| Formula | Space group | System | Method | Remark | Fault energy [mJ/m²] |
|---|---|---|---|---|---|
| aluminum nitride (AlN) | F-43m | extrinsic SF on (111) | LDA on r²SCAN geometries | not checked against measurements | -159 |
| Nb | Im-3m | (112) CTB, after a lateral shift from the ideal structure | PBEsol on r²SCAN geometries | not checked against measurements | 264 |
| I2 stacking fault on (0001) in a random wurtzite Ga0.917In0.083N alloy | - | before any segregation | r2SCAN | this method missed its lab check | 53.0 |
| (111) intrinsic SF in a zincblende Zn0.833Mg0.167Se mixed crystal with randomly distributed alloy atoms | - | before any segregation | r2SCAN | this method missed its lab check | 10.5 |